Calculated properties

alpha-BeO, As incorporated on the O sublattice, neutral charge state with 1 unpaired electron; r2SCAN; As–Be distance to the 2 nearest Be neighbors: 1.99 Å; force constant k of the As–Be stretch (2 nearest Be atoms): 11.4 eV/Å²; 3rd shortest As–Be interatomic distance: 2.00 Å; k_stretch(As–Be) for the 3rd nearest Be: 12.6 eV/Å²; separation between arsenic and its 4th closest neighboring beryllium atom: 2.08 Å; spring constant along the line from arsenic to the 4th closest beryllium atom: 8.0 eV/Å²